DFT results

We ran rev-vdW-DF2 on the reaction cyclo[C(CHC)CH(O)CHCHCH]* → cyclo[C(CHC)CH(O)CHCCH]* + H* on Rh(100) and found that its breaking C-H bond distance at the TS is 1.70 Å, its ν_imag of the transition state (magnitude, slab frozen) is 810 1/cm, its net Bader charge on the adsorbate in the activated complex is -1.05 e and its ZPVE correction to the forward barrier height is -0.23 eV.